Computed values

1. ordered Sn<sub>0.75</sub>Ge<sub>0.25</sub>SSe, two-dimensional (2D) nanosheet: HISS IP 6.8 eV
2. CoFe<sub>3</sub>Mn<sub>3</sub> in R3m, no. 160: vdW-DF (remark: not the ground state; doubtful) net magnetization 0.4 μ_B/atom
3. TiSnS3Se in Imm2, (110) surface, 15.1 Å film: HSE06 calculated bandgap 1.2 eV
4. In<sub>4</sub>MnMgSe<sub>8</sub> in R3m, no. 160: PBEsol+DMFT (remark: not the ground state) largest long-lived d-shell local moment in the paramagnetic state 4.507 Bohr magnetons, maximum short-time (τ = 0) d-shell moment 4.548 Bohr magnetons
5. Zr<sub>3</sub>MgN in Pm-3m, no. 221, Hf-on-Zr substitution (HfZr), 1 in 24: r²SCAN a 4.516 Å, ⟨d<sub>NN</sub>⟩ (dopant site, 2-fold coordination) 2.217 Å, ΔV/V (per-atom volumes) -0.174 %
6. LaZn3Si in I4mm, (100) surface, 8.3 Å film: HSE06 calculated bandgap 0.0 eV
7. GaIn<sub>6</sub>N<sub>2</sub>As<sub>5</sub> in R3m, no. 160: r2SCAN+D3(BJ) mean density of states in a window of roughly ±0.4 eV centred on E<sub>F</sub> 0.095 states/eV per atom
8. NbNi3, (0001) film, about 13 Å thick, with V for the outermost Nb: GGA-PBEsol mean density of states in a window of roughly ±0.2 eV centred on E<sub>F</sub> 0.743 states/eV per atom, spin polarization ratio near the Fermi energy 36.53 %, maximum local spin moment 0.768 Bohr magnetons
9. In3Al2N2P3 in R3m, (11-20) surface, 5.7 Å film: HSE12 calculated minimum direct band gap 1.967 eV
10. HgSr<sub>2</sub>Ge in Fm-3m, no. 225, (110)-oriented surface, 10.9 Å film: HSEsol+SOC calculated bandgap 0.2 eV
11. PdTi<sub>2</sub> in Fmmm, no. 69: r²SCAN a 4.384 Å, lattice constant b 4.386 Å, c-axis length 9.938 Å, density ρ 7.026 g/cc, nearest-neighbor distance averaged over all atoms 2.733 Å, Ti–neighbour distance averaged over the 14 closest atoms 2.932 Å
12. AlSr<sub>3</sub>O<sub>4</sub>F in I4/mcm, no. 140, K-on-Sr substitution (KSr) (10-fold site), 1 in 12: r²SCAN a 6.829 Å, c-axis length 11.13 Å, ⟨d<sub>NN</sub>⟩ (dopant site, 10-fold coordination) 2.960 Å, ΔV/V (per-atom volumes) 1.567 %
13. ordered Mg<sub>0.4</sub>Cd<sub>0.6</sub>S in I-4m2, no. 119, (100)-oriented surface, 8.2 Å film: WC E<sub>vac</sub> − E<sub>CBM</sub> 3.8 eV
14. V6CrOs3Ru2 in Immm: r2SCAN+rVV10 mean density of states in a window of roughly ±0.4 eV centred on E<sub>F</sub> 1.043 states/eV per atom, formation energy referenced to the Immm phases of V<sub>6</sub>CrRu<sub>5</sub> and V<sub>6</sub>CrOs<sub>5</sub> -12.04 meV atom⁻¹
15. SnZr<sub>4</sub>S<sub>8</sub> in R-3m, no. 166, neutral native S interstitial (S<sub>i</sub>), 26-atom cell: MS1 mean density of states in a window of roughly ±0.4 eV centred on E<sub>F</sub> 0.379 states/eV per atom
16. Hf2PSe in R3m, (11-20) surface, 7.2 Å film: GGA-PBEsol mean density of states in a window of roughly ±0.2 eV centred on E<sub>F</sub> 0.675 states/eV per atom
17. BaCuSn in P4/nmm: PET-OMAD-S (machine-learned potential) formation energy from the elements -0.4 eV per atom
18. PdSrBa<sub>2</sub> in Immm, no. 71, (010)-oriented surface, 9.1 Å film: rev-vdW-DF2 mean density of states in a window of roughly ±0.2 eV centred on E<sub>F</sub> 0.964 states/eV per atom
19. AuRu<sub>4</sub>Sc<sub>5</sub> in P4/mmm, no. 123: PET-MAD-S 1.6 (machine-learned potential) min. optical phonon freq. at Γ (imag. as negative) 45.31 cm-1
20. ordered In<sub>0.8</sub>Ga<sub>0.2</sub>As<sub>0.2</sub>Sb<sub>0.8</sub> in R3m, no. 160, (11-20)-oriented surface, 9.0 Å film: PET-OMAD-S (machine-learned potential) surface energy γ 0.4 J m-2
21. Pd<sub>4</sub>HfMg<sub>3</sub> in P4/mmm, no. 123: r2SCAN+rVV10 mean density of states in a window of roughly ±0.4 eV centred on E<sub>F</sub> 0.461 states/eV per atom
22. PdRuP in F-43m, no. 216, Au-on-Pd substitution (AuPd), 1 in 8: LAK mean density of states in a window of roughly ±0.4 eV centred on E<sub>F</sub> 0.384 states/eV per atom
23. NbTa<sub>2</sub>N<sub>3</sub> in Amm2, no. 38, neutral Ta-on-Nb antisite defect (TaNb), 30-atom cell: r²SCAN avg. 1NN radial relaxation around the defect (+ outward, − inward) -0.013 Å, largest displacement magnitude among host-lattice atoms 0.013 Å
24. Ti5NbZn6 in Immm, (001) surface, 11.9 Å film: GGA-PBEsol net magnetization 0.1 μ_B/atom